Calculated properties

## cubic In₂O₃, Mo(In) defect, In site with O coordination number 6 and average bond distance 2.19 Å, supercell moment 1 μB for charge +2, 2 μB for charge +1, metastable atomic arrangement for charge +2
HISS results
remark: such values missed their lab check
Franck–Condon shift dFC in charge state +2, from the geometry of charge state +1: 1.01 eV
Huang–Rhys factor in charge state +2, starting from the geometry of charge state +1: 20
ħΩ (charge +2, +2/+1 configuration coordinate): 47 meV
Franck–Condon shift dFC in charge state +1, from the geometry of charge state +2: 1.08 eV
Huang–Rhys factor in charge state +1, starting from the geometry of charge state +2: 22
ħΩ (charge +1, +2/+1 configuration coordinate): 46 meV

## aqueous cleavage of the Si-Cl bond of Si(OSiH3)2(OH)-Cl (a cluster model of SiO2 with leftover Cl) by acid hydrolysis with H3O⁺, associative attack at 1 molar etchant, with 3 more water molecules included explicitly
ωB97M-V/SMD//B3LYP-D4 results
remark: this method missed its lab check; probably too high, as the hydronium must stay beside the bond
ΔEel(separated reactants → reactant complex): -31.7 kJ/mol
electronic energy of the first transition state (Si-O bond formation) relative to the separated reactants: -11.0 kJ/mol
electronic energy change on forming the intermediate adduct from the isolated reactants: -21.3 kJ/mol
electronic energy of the second transition state (Si–Cl bond breaking with hydrogen transfer) with respect to the isolated reactants: -7.9 kJ/mol
Eel(product complex) − Eel(separated reactants): -46.3 kJ/mol

## pair of neutral Fe and Zr atoms in vacuum, most stable electronic state found, plus sign indicates excess positive charge on the Zr side
scalar-relativistic r2SCAN results
μ(R = 0.6 Å): 0.69 D
μ(R = 0.7 Å): -0.10 D
μ(R = 0.8 Å): 0.43 D
μ(R = 0.9 Å): 1.13 D
μ(R = 1 Å): 1.46 D
μ(R = 1.1 Å): 1.59 D

## symmetric cleavage of the isolated [GaH₃]2 dimer into two neutral GaH₃ units
CCSD(T)//ωB97X-D3(BJ) results
remark: not checked against measurements
BDE(0 K): 1.04 eV

## the gas-phase reaction Ru(EtCp)2 + Si(OH)(NH2)3 → Ru(OSi(NH2)3)(EtCp) + EtCpH, second reactant: a molecular model of a silanol on nitride; surface modeled: silicon nitride; EtCpH: 1-ethylcyclopentadiene
ωB97M-V//ωB97X-D3(BJ) results
remark: not checked against measurements; the new group bends back onto the metal, which a surface may not allow
ΔHr(T = 298 K): 199.8 kJ/mol
ΔrG(100 °C, 1 bar): 194.2 kJ/mol
ΔrG(200 °C, 1 bar): 193.3 kJ/mol
ΔrG(300 °C, 1 bar): 192.7 kJ/mol
ΔrG(400 °C, 1 bar): 192.3 kJ/mol

## gas-phase ion-pair formation e⁻ + ZnEtI → ZnI⁻ + C2H5⁺ + e⁻
CCSD(T)//ωB97X-D3(BJ) results
remark: not checked against measurements
0 K thermochemical threshold energy: 8.71 eV

## clean monoclinic ZrO₂(-111) surface, C atom (bonded to H, 2 C and Ru, and to Zr of the surface) of intact adsorbed Ru(EtCp)2, adsorbate coverage of 0.75 per nm²
PBEsol ΔSCF on r2SCAN+rVV10 geometries results
remark: not checked against measurements
core-level C 1s binding-energy shift (relative to C bonded to H, 2 C and Ru in gaseous Ru(EtCp)2, 1.43, 1.43 and 2.18 Å from its heavy neighbours): -0.10 eV

## reaction Ru(acac)3* → Ru(CH3C(O)CC(CH3)O)(acac)2* + H* on Ru/Si-terminated CsCl-type RuSi(110), acac: acetylacetonate
rev-vdW-DF2 results
remark: this method puts whole depositions too far uphill
reaction energy at infinite separation of the adsorbed species: -1.22 eV

## decomposition of the NH adsorbate to H and N adatoms on mixed Al/Rh-terminated RhAl(110)
RPBE//rev-vdW-DF2 results
activation energy (Ea) relative to the adsorbed reactant state: 1.81 eV

## gaseous InH2(NiPr2)⁺, doublet, cation of: (diisopropylamido)dihydridoindium
ωB97X-D3(BJ) results
ZPE correction: 5.644 eV

## gas-phase reaction HfCpCl3 + Si(NH2)(OSiH3)3 → Hf(NHSi(OSiH3)3)Cl3 + CpH, second reactant: a molecular model of an amino group on oxide; surface modeled: silicon oxynitride
PBE0-D3(BJ)//ωB97X-D3(BJ) results
remark: not checked against measurements; the new group bends back onto the metal, which a surface may not allow
ΔHr(T = 298 K): 47.3 kJ/mol

## monoclinic HfO₂ (P2₁/c), N(O)-Hᵢ, charge 0, on the O site with 3 Hf at 2.04 to 2.14 Å, atom: O with 4 Hf at 2.12 to 2.28 Å and 1 N at 2.58 Å, 2.6 Å from the defect
r2SCAN ΔSCF results
remark: such values missed their lab check
O 1s BE shift referenced to the same crystallographic site in the pristine host: -0.15 eV
O 1s core-level shift with respect to the site-averaged pristine bulk value: 0.09 eV
initial-state O 1s binding-energy shift with respect to the corresponding site in the pristine crystal: -0.11 eV
final-state contribution to the O 1s core-level shift relative to the same site in the perfect crystal: -0.04 eV

## a-InGaZnO₄ (cooling rate 3 K/ps), Ga atom (neighbours O at 1.84, 1.85, 1.89 and 2.03 Å; nearest metal Ga at 2.73 Å; 1.61 Å from the defect) at an O vacancy (charge +1; the missing O was bonded to 1 In, 1 Ga and 1 Zn; nearest metals Ga at 1.6 Å, Zn at 1.8 Å, In at 2.0 Å, Zn at 3.4 Å and In at 3.4 Å)
HSE06 on r2SCAN geometries results
remark: not checked against measurements; a learned potential made the glass; this method's Ga and In couplings were 30 to 70% too small in two measured radicals; the isotropic part lacks core polarization; this form is never the stable one in HSE06
isotropic component of the ⁶⁹Ga hyperfine coupling tensor: 606 MHz
principal value of A(⁶⁹Ga) with the smallest magnitude: 584 MHz
principal value of A(⁶⁹Ga) with the second-largest magnitude: 585 MHz
⁶⁹Ga hyperfine coupling Azz (largest-magnitude principal value): 650 MHz

## W in place of one N atom 0.8 Å below the N-terminated ε-TaN(10-11) surface, W relaxes off the site
rev-vdW-DF2 results
W z-coordinate relative to the top atoms of the clean slab (positive towards vacuum): 0.36 Å
off-site relaxation distance of tungsten: 1.29 Å
minimum W–N interatomic distance: 2.13 Å
minimum W–Ta interatomic distance: 2.55 Å
W Bader charge: -0.33 e
maximum relaxation distance of any host atom: 0.21 Å

## diamond (C), V(C)-V(C), charge +1, spin 1/2, about Cs symmetry, nucleus: C with 3 C at 1.49 to 1.51 Å, 2.64 Å from the atom with the most spin
r2SCAN on HSE06 geometries results
remark: may be spin-contaminated; in a test radical the isotropic part was over 25% off the all-electron value
A_iso(¹³C): -128 MHz
dipolar ¹³C hyperfine coupling constant T (A∥ = a_iso + 2T): -35.7 MHz

## fluorinated beta-Ga₂O₃(010), 11.6 F/nm², reaction GaCl2* + F* + SiCl4(g) → GaCl3* + SiFCl3(g) at a top Ga atom (originally bonded to 3 F and 2 O), periodic surface cell, 1.37 nm² in area
ωB97M-V//r2SCAN+rVV10 results
remark: not checked against measurements; a state may be metastable; the surface is metastable, as it has a lower form
energy change on ligand uptake: 0.04 eV

## amorphous 2:3:1 indium-gallium-zinc oxide, O atom (bonded to 2 In, 1 Ga and 1 Zn; 3.17 Å from the defect) at interstitial H (charge +1; as a hydroxyl; nearest metals Ga at 2.6 Å, Zn at 2.6 Å, Ga at 2.6 Å, Ga at 2.9 Å and Ga at 3.3 Å)
r2SCAN results
remark: not checked against measurements; a learned potential made the glass; without the cell's charged background, about 0.2 eV higher per unit of positive charge; with the core hole its sign may differ
initial-state O 1s core-level shift (CLS) from the mean O binding energy in the defect-free film: -0.27 eV
initial-state contribution to the O 1s binding energy shift, referenced to the same atom with no defect present: -0.05 eV

## (0001) surface of ruthenium with every fcc hollow occupied by one hydrogen atom, O atom (in H2O2; bonded to H and O, and to Ru of the surface) of reacted O3 (split into H2O2 (with H2 from the slab, on Ru) and O (on Ru)), adsorbate coverage of 0.99 per nm²
r2SCAN+rVV10 results
remark: other products may be lower
bond length d(O-H): 0.97 Å
bond length d(O-O): 1.45 Å
d(O–Ru_surf): 2.39 Å
vertical offset Δz from the highest non-H atom of the pre-adsorption surface: 2.4 Å

## amorphous SiO2 with 4.1 OH per nm², reaction O-[C3H9Si]* + HfCp(OMe)3 → O-Hf(C5H5)(OMe)2* + [C3H9Si]OMe (HfCp(OMe)3 = (cyclopentadienyl)trimethoxohafnium) at a full inhibitor layer of (dimethylamino)trimethylsilane (bound by SiMe3(NMe2) + H* → SiC3H9* + C2H7N; 2.8 per nm²), 1.45 nm² cell, gas at 10 Pa
transition-state theory on rev-vdW-DF2//r2SCAN+rVV10 results
remark: not checked against measurements; one patch of a glass that a learned potential made; the slab has a lower form; with estimated vibrations
log10 of net reaction events per site per second at 150 °C, disregarding competing reactions: -21.3
log10 of net reaction events per site per second at 250 °C, disregarding competing reactions: -18.6
log10 of net reaction events per site per second at 350 °C, disregarding competing reactions: -16.8

## bare RuAl(110) surface, surface Ru atom (bonded to 6 Al and 4 Ru, and to Ti of the adsorbate; 0.1 Å below the adsorbate-free surface's top heavy atom) beside intact adsorbed Ti(OMe)4, adsorbate coverage of 1.00 per nm²
r2SCAN ΔSCF on r2SCAN+rVV10 geometries results
remark: its lab check passed, but had no case like this
ΔBE(Ru 3d5/2) vs. the substrate peak: 0.13 eV
Ru 3d5/2 core-level shift excluding final-state screening, relative to the same line of the substrate: 0.06 eV
final-state (screening) contribution to the Ru 3d5/2 binding energy shift from the substrate line: 0.07 eV

## gas-phase reaction NbI3 → NbI2 + I
a collision-limit estimate on PBE0-D3(BJ) results
remark: not checked against measurements
log10 of an upper bound on the high-pressure rate constant in s⁻¹ at 200 °C: -15.3
log10 of an upper bound on the high-pressure rate constant in s⁻¹ at 300 °C: -9.8
log10 of an upper bound on the high-pressure rate constant in s⁻¹ at 400 °C: -5.9

## F at the CSL interface of Rh(111) with two graphene layers, interfacial area of 0.81 nm² per solute, 13:16 surface-cell matching, rotated 13.9°, strains of -1.6% and -1.6% applied to the graphene
r2SCAN+rVV10 results
remark: the same calculation in r2SCAN missed its lab check; an idealized interface, with no sites tried inside the graphene; the host has moments that may be an artifact
change in work of separation per solute atom (Rice-Wang model, solute left on the graphene surface, negative for embrittlement): 1.40 eV
change in the work of separation per area (solute on the graphene fracture surface): 0.28 J/m²

## diamond cubic Si, vanadium on a lattice site
DD-RSH-CAM results
remark: a charge may not be stable; this method missed its lab check
highest stable charge state: 1 e

## gas-phase dissociative electron attachment e⁻ + Ru(EtCp)2 → Ru(EtCp)⁻ + EtCp
r2SCAN-D4//ωB97X-D3(BJ) results
remark: not checked against measurements; a ground state's spin is unsure
0 K thermochemical threshold energy: 5.15 eV

## reaction MoCp(CO)2(NO)* → Mo(cyclo[CCHCHCHCH])(CO)2(NO)* + H* on Mo(110) precovered with 1.7 (Cp) per nm², slab area 1.75 × 10⁻¹⁴ cm² per cell
r2SCAN+rVV10//rev-vdW-DF2 results
remark: the same calculation in rev-vdW-DF2 missed its lab check on clean surfaces' barriers; the barrier may be too high, as the path starts above the reactants' lowest state; the clean surface's value is doubtful
change in transition-state energy from the clean surface, with both energies relative to the gas: 0.06 eV

## the 180° domain wall on (11-20) in R3c LiTaO3, the Y wall
r2SCAN+rVV10 results
remark: not checked against measurements
σDW: 84.4 mJ/m²
domain-wall motion barrier per unit wall area: 26.2 mJ/m²
critical field for barrierless motion of the entire domain wall at 0 K: 3.5 MV/cm
ΔP between the adjacent domains: 121.4 μC/cm2
domain-wall expansion (wall-normal): 0 pm
largest Bloch-like polar displacement in the wall: 0.02 Å

## amorphous In-Ga-Zn oxide (In:Ga:Zn = 5:1:6), In atom (with a share of the trapped electrons; neighbours O at 2.15, 2.21, 2.24 and 2.26 Å; nearest metal Zn at 2.72 Å; 4.64 Å from the defect) at an O vacancy holding one H (charge -1; as H on metal; the missing O was bonded to 1 In, 1 Ga and 2 Zn; nearest metals Zn at 1.9 Å, Ga at 1.9 Å, In at 2.2 Å, Zn at 2.3 Å and Zn at 3.4 Å)
r2SCAN results
remark: a learned potential made the glass; it may ionize in a larger cell; metals trap two of the electrons, and in HSE06 such forms are almost never as stable as charge +1
additional s electron count in the atom's sphere compared with its defect-free value: 0.13

## gas-phase dissociative ionization e⁻ + Hf(MeCp)Me(OMe) → HfMe(OMe)⁺ + MeCp + 2 e⁻
B2GP-PLYP-D3(BJ)//ωB97X-D3(BJ) results
remark: not checked against measurements
0 K thermochemical threshold energy: 10.65 eV

## reaction Ni(EtCp)2(g) + 6 Al(CH3)2Cl(g) → NiAl3(s) + 3 Al(CH3)Cl2(g) + 23/7 cyclo[C(CHCH3)CHCHCHCH](g) + 131/14 H2(g)
optB88-vdW//rev-vdW-DF2 results
remark: this method missed its lab check, putting depositions too far uphill
E_elec(products) − E_elec(reactants): 5.30 eV
reaction free energy at 200 °C with each gas at 1 bar: -0.14 eV
reaction free energy at 300 °C with each gas at 1 bar: -0.95 eV
reaction free energy at 400 °C with each gas at 1 bar: -1.79 eV

## GeSi3 (P-4m2), Ir on Ge's site, an ordered alloy
HSE06 results
remark: this method missed its lab check
highest stable charge state: 1 e
lower limit of the stable charge states: -1 e

## beta-Si₃N₄, Fe diffusing interstitially, path: the lowest for long-range travel along one line, charge 0
PBEsol results
remark: the supercell may bias an open shell's anisotropy; not checked against measurements
dE_m/dε for in-plane biaxial strain, (001) plane (ε > 0 in tension): -103 meV/%
lower limit over orientations of the slope of hopping barrier versus tensile strain, uniaxial loading along [100]: -70 meV/%
largest (most positive) strain coefficient of the migration energy among orientations, under uniaxial tension along [100]: 8 meV/%

## polar dissociation of an isolated Ir(C₂H₄)₂ molecule to Ir(C₂H₄)⁻ and C₂H₄⁺ by electron impact
B2GP-PLYP-D3(BJ)//ωB97X-D3(BJ) results
remark: not checked against measurements; a ground state's spin is unsure
0 K thermochemical threshold energy: 12.13 eV